CaAu3Zn3 (space group P63/m), (11-20) surface, 8.3 Å film
functional: DFT-r2SCAN
mean distance to the nearest neighbour: 2.629 Å
distance between the film's outermost nuclei: 8.562 Å
shortest distance between two atoms: 2.475 Å

LaY4Au5, slab model of the (110) surface, about 10 Å thick, with Cu for the outermost Au
functional: DFT-PBEsol
mean distance to the nearest neighbour: 2.854 Å
height between the outermost atoms: 7.632 Å
distance from a replaced site to the nearest atom of the rest of the film: 2.791 Å

Ir4Rh4Ni (space group I4/mmm), (100) surface, 8.0 Å film
functional: DFT-r2SCAN
mean distance to the nearest neighbour: 2.557 Å
distance between the film's outermost nuclei: 6.585 Å
shortest distance between two atoms: 2.508 Å

tetragonal SrPt4Ga2 (space group P4_2/mnm), (0 0 1) slab, 8.0 Å film
functional: DFT-r2SCAN
mean distance to the nearest neighbour: 2.588 Å
distance between the film's outermost nuclei: 6.217 Å
shortest distance between two atoms: 2.460 Å

tetragonal Fe2Al (space group I4/mmm), (1 0 0) slab, 4.3 Å film
functional: DFT-r2SCAN
mean distance to the nearest neighbour: 2.465 Å
distance between the film's outermost nuclei: 2.997 Å
shortest distance between two atoms: 2.412 Å

monoclinic Nb2MoSe6 (space group C2/m), two-dimensional (2D) nanosheet, 1 layer
functional: r²SCAN+D3(BJ)
mean distance to the nearest neighbour: 2.538 Å
height between the outermost atoms: 3.541 Å
lattice constant a: 3.438 Å
lattice constant b: 17.70 Å

tetragonal CaScTaIr2 (space group I-4m2), (1 0 0) slab, 6.5 Å film
functional: DFT-r2SCAN
mean distance to the nearest neighbour: 2.654 Å
distance between the film's outermost nuclei: 4.493 Å
shortest distance between two atoms: 2.464 Å

monoclinic Y4Co4Ga (space group C2/m), (0 1 0) slab, 8.0 Å film
functional: DFT-PBEsol
mean distance to the nearest neighbour: 2.446 Å
distance between the film's outermost nuclei: 6.132 Å
shortest distance between two atoms: 2.221 Å

monoclinic Zr2TiC2 (space group C2/m), (0 1 0) slab, 4.7 Å film
functional: DFT-r2SCAN
mean distance to the nearest neighbour: 2.163 Å
distance between the film's outermost nuclei: 2.307 Å
shortest distance between two atoms: 2.077 Å

gamma-MoNi3, (0 0 1) slab, 4.4 Å film
functional: DFT-r2SCAN
mean distance to the nearest neighbour: 2.406 Å
distance between the film's outermost nuclei: 2.755 Å
shortest distance between two atoms: 2.383 Å

monoclinic strontium selenate (space group P2_1/c), (0 0 1) slab, 10.4 Å film
functional: DFT-HSE06
mean distance to the nearest neighbour: 1.783 Å
distance between the film's outermost nuclei: 10.12 Å
shortest distance between two atoms: 1.614 Å

rhombohedral BaRhCu2 (space group R3m), (11-20) slab, 4.3 Å film
functional: DFT-r2SCAN
mean distance to the nearest neighbour: 2.510 Å
distance between the film's outermost nuclei: 2.482 Å
shortest distance between two atoms: 2.406 Å

monoclinic Zr3Au2Zn4 (space group C2/m), (0 0 1) slab, 21.0 Å film
functional: DFT-r2SCAN
mean distance to the nearest neighbour: 2.686 Å
distance between the film's outermost nuclei: 19.46 Å
shortest distance between two atoms: 2.536 Å

monoclinic RhNi5Cu6 (space group P2/m), (0 0 1) slab, 12.3 Å film
functional: DFT-PBEsol
mean distance to the nearest neighbour: 2.444 Å
distance between the film's outermost nuclei: 10.30 Å
shortest distance between two atoms: 2.409 Å

monoclinic Ta10Nb (space group C2/m), (0 0 1) slab, 7.1 Å film
functional: DFT-r2SCAN
mean distance to the nearest neighbour: 2.742 Å
distance between the film's outermost nuclei: 6.050 Å
shortest distance between two atoms: 2.706 Å

wurtzite-derived Mg2SbN3 (space group Cmc21), (100) surface, 5.1 Å film
functional: DFT-HSE06
mean distance to the nearest neighbour: 1.980 Å
distance between the film's outermost nuclei: 3.294 Å
shortest distance between two atoms: 1.944 Å

monoclinic Ni3Cu (space group C2/m), (0 1 0) slab, 4.9 Å film
functional: DFT-PBEsol
mean distance to the nearest neighbour: 2.381 Å
distance between the film's outermost nuclei: 3.698 Å
shortest distance between two atoms: 2.362 Å

PtCu3 (space group Pm-3m), (111) surface, 8.5 Å film
functional: DFT-r2SCAN
mean distance to the nearest neighbour: 2.574 Å
distance between the film's outermost nuclei: 6.364 Å
shortest distance between two atoms: 2.561 Å

monoclinic Cu2SiS3 (space group Cc), (010) surface, 5.5 Å film
functional: DFT-PBEsol
mean distance to the nearest neighbour: 2.164 Å
distance between the film's outermost nuclei: 4.183 Å
shortest distance between two atoms: 2.099 Å

hexagonal holmium oxide, (0001) slab, 11.5 Å film
functional: DFT-PBEsol
remark: not the ground state
mean distance to the nearest neighbour: 2.254 Å
distance between the film's outermost nuclei: 9.918 Å
shortest distance between two atoms: 2.182 Å

trigonal NiCu3Al6 (space group P3m1), (11-20) slab, 6.1 Å film
functional: DFT-r2SCAN
mean distance to the nearest neighbour: 2.429 Å
distance between the film's outermost nuclei: 4.372 Å
shortest distance between two atoms: 2.344 Å

lacunar spinel V4GaSe8 (space group F-43m), (0 0 1) slab, 15.1 Å film
functional: DFT-r2SCAN
mean distance to the nearest neighbour: 2.414 Å
distance between the film's outermost nuclei: 13.12 Å
shortest distance between two atoms: 2.329 Å

monoclinic Pd6Cu2Ge (space group C2/m), (0 0 1) slab, 15.4 Å film
functional: DFT-r2SCAN
mean distance to the nearest neighbour: 2.505 Å
distance between the film's outermost nuclei: 14.58 Å
shortest distance between two atoms: 2.409 Å

rhombohedral Mg2CdZnTe4 (space group R3m), (11-20) slab, 6.7 Å film
functional: DFT-HSE06
mean distance to the nearest neighbour: 2.706 Å
distance between the film's outermost nuclei: 5.025 Å
shortest distance between two atoms: 2.594 Å

hexagonal HfNiGe (space group P6_3mc), (10-10) slab, 7.0 Å film
functional: DFT-r2SCAN
mean distance to the nearest neighbour: 2.478 Å
distance between the film's outermost nuclei: 5.874 Å
shortest distance between two atoms: 2.383 Å

monoclinic ordered AlP0.8Sb0.2 (space group Cm), (0 1 0) slab, 5.9 Å film
functional: DFT-HSE06
mean distance to the nearest neighbour: 2.368 Å
distance between the film's outermost nuclei: 4.865 Å
shortest distance between two atoms: 2.310 Å

rhombohedral NaLuO2 (space group R-3m), (10-10) slab, 3.8 Å film
functional: DFT-r2SCAN
mean distance to the nearest neighbour: 2.162 Å
distance between the film's outermost nuclei: 3.919 Å
shortest distance between two atoms: 2.054 Å

tetragonal Pt3Ni (space group I4/mmm), (1 0 0) slab, 7.7 Å film
functional: DFT-PBEsol
mean distance to the nearest neighbour: 2.627 Å
distance between the film's outermost nuclei: 5.663 Å
shortest distance between two atoms: 2.589 Å

monoclinic Pb5CdS6 (space group C2/m), (0 1 0) slab, 6.2 Å film
functional: DFT-r2SCAN
mean distance to the nearest neighbour: 2.802 Å
distance between the film's outermost nuclei: 3.931 Å
shortest distance between two atoms: 2.704 Å

Y4N2STe2 (space group C2/m), (110) surface, 11.1 Å film
functional: DFT-HSE06
mean distance to the nearest neighbour: 2.403 Å
distance between the film's outermost nuclei: 10.86 Å
shortest distance between two atoms: 2.072 Å

monoclinic CaMgAuAl (space group C2/m), (0 0 1) slab, 7.6 Å film
functional: DFT-r2SCAN
mean distance to the nearest neighbour: 2.713 Å
distance between the film's outermost nuclei: 6.517 Å
shortest distance between two atoms: 2.587 Å

orthorhombic Co2Pd2Ni3 (space group Imm2), (0 1 0) slab, 8.8 Å film
functional: DFT-r2SCAN
mean distance to the nearest neighbour: 2.471 Å
distance between the film's outermost nuclei: 7.279 Å
shortest distance between two atoms: 2.360 Å